Simulation summary

clean W(110), one impact of a neutral 50 eV Ar atom, 75° off-normal incidence, aimed along a line 1.79 Å from one top-layer W atom and 1.24 Å from another, substrate temperature 0 K, depths relative to the highest substrate atom, negative above it / r2SCAN molecular dynamics (remark: one trajectory, not a mean) / E_kin,proj(t = 0.8 fs): 50.02 eV / E_kin,proj(t = 5 fs): 49.98 eV / E_kin,proj(t = 9.2 fs): 49.96 eV / E_kin,proj(t = 13.4 fs): 49.95 eV / E_kin,proj(t = 17.6 fs): 49.92 eV / E_kin,proj(t = 21.8 fs): 49.91 eV
amorphous Ga-Zn-O with Ga:Zn = 2:1, Zn atom (bonded to 4 O at 1.94 to 2.07 Å), quenched sample no. 4, free of defects / LAK on r2SCAN geometries (remark: such values missed their lab check; a learned potential made the glass) / nuclear quadrupole coupling constant C_Q of ⁶⁷Zn: 25.7 MHz
CHCHCCHO on Ir(100) / rev-vdW-DF2 / shortest adsorbate-to-substrate C–Ir bond distance: 2.03 Å / shortest adsorbate-to-substrate O–Ir bond distance: 2.15 Å / length of the C–H bond in the adsorbed state: 1.10 Å / maximum C-C bond length within the adsorbate: 1.45 Å / length of the C–O bond in the adsorbed state: 1.35 Å
anatase TiO2 with 1 Zn for Ti and 2 Sb for Ti in 16 formula units, lowest arrangement found, stress-free, space group C2, the ideal anatase cell's axes a ≤ b / DFT (LDA) (remark: the same calculation in r2SCAN+rVV10 missed its lab check) / frequency of the a-polarised soft phonon: 254 cm^-1 / soft-mode frequency along the b axis: 254 cm^-1 / c-axis soft-mode frequency: 320 cm^-1 / relative contribution of the soft mode to the lattice dielectric constant along a: 0.20 / Δε_soft/ε_ion along b: 0.20 / fraction of the c-axis ionic permittivity due to the soft mode: 0.11
non-crystalline In–Ga–Zn oxide with [In]:[Ga]:[Zn] = 4:1:1, nearest metal to an H on metal at interstitial H (charge -1) / r2SCAN ΔSCF (remark: not checked against measurements; a learned potential made the glass; without the cell's charged background, about 0.2 eV higher per unit of positive charge; some sites include a lasting rearrangement of the glass; most sites probably have a lower form) / Zn 2p BE shift vs. the defect-free film's Zn mean (average of 10 Zn sites): 0.03 eV / lowest Zn 2p binding energy shift among 10 Zn sites with respect to the Zn average in the defect-free film: -0.26 eV / shift in Zn 2p core-electron binding energy (ΔCEBE) from the Zn average of the film without defects, maximum of 10 zinc sites: 0.35 eV / Zn 2p core-level binding energy shift relative to the Zn average in the defect-free film, averaged over the 7 sites bonded to 3 O and 1 H: -0.04 eV / Zn 2p core-level binding energy shift relative to the Zn average in the defect-free film, averaged over the 3 sites bonded to 4 O and 1 H: 0.18 eV
AlCl3 adsorbed on Al-terminated θ-CuAl2(001) precovered with 3.8 (Cp) per nm², A = 1.83 nm² / rev-vdW-DF2 (remark: the surface itself rearranges; the search may have missed a lower arrangement of the layer) / longest aluminum-chlorine bond length in the adsorbate: 2.16 Å
Al3Y (P63/mmc), randomly placed Y vacancies, 6.2 per 100 lattice sites, or 25% of the Y sites / DFT-PBEsol (remark: a cell changed shape, which a film might not allow) / smallest nearest-neighbour separation between yttrium atoms: 3.91 Å / smallest separation between any yttrium atom and its nearest aluminum neighbour: 2.89 Å / smallest nearest-neighbour separation between aluminum atoms: 2.66 Å
the reaction HCOOH* → CHOH* + O* on Mo(321) precovered with 2.4 (Cp) per nm², 1.67 nm² cell / harmonic transition-state theory on rev-vdW-DF2 (remark: this method missed its lab check on clean surfaces' barriers; the layer has a lower arrangement that the search missed; any barrier to entering the layer is left out) / log10 of the reactive sticking coefficient at 300 °C, neglecting site blocking by the layer: 0.0
gaseous ZnMe2(NH3), name: amminedimethylzinc / G0W0@ωB97X-D3(BJ)//ωB97X-D3(BJ) (remark: not checked against measurements) / IE of occupied level 8, numbered from the top with degenerate levels merged: 15.5 eV / IE of occupied level 9, numbered from the top with degenerate levels merged: 17.7 eV / IE of occupied level 10, numbered from the top with degenerate levels merged: 20.9 eV / IE of occupied level 11, numbered from the top with degenerate levels merged: 21.1 eV / IE of occupied level 12, numbered from the top with degenerate levels merged: 28.7 eV
V_O + S near the interface of a-Al2O3 on a-InGa3Zn2O8, distance from interface 1 into the amorphous InGa3Zn2O8: 0.3 Å / hybrid DFT (HSE06) (remark: one site in one model; a metastable level; the passivant doesn't stay bonded at the defect; includes a wider rearrangement of the stack; an unsure charge correction; its depth differs with its charge; this method missed its lab check) / ε(+5/+4) − E_VBM, a-InGa3Zn2O8: 1.23 eV
monoclinic gallium oxide, pair made of a C atom occupying an O lattice site and a Fe atom occupying a Ga lattice site, charge +1, spin 2, on the Ga site with 6 O at a mean 2.00 Å and the O site with 3 Ga at a mean 1.87 Å, about Cs symmetry, nucleus: O with 3 Ga at 1.83 to 2.08 Å and 1 Fe at 2.10 Å, 2.1 Å from the atom with the most spin, mean of 2 alike / hybrid DFT (HSE06) (remark: may be spin-contaminated) / p contribution to the site's PAW-sphere spin magnetisation: 0.032 electrons
gas-phase dissociative ionization e⁻ + Co(acac)(CO) → Co(acac) + CO⁺ + 2 e⁻, acac: acetylacetonato / ωB97M-V//ωB97X-D3(BJ) (remark: not checked against measurements) / thermodynamic threshold (T = 0 K): 15.83 eV